DFT results

1. NaBiS2 (sodium bismuth sulfide) (space group I41/amd): r²SCAN energy of formation -0.88 eV/atom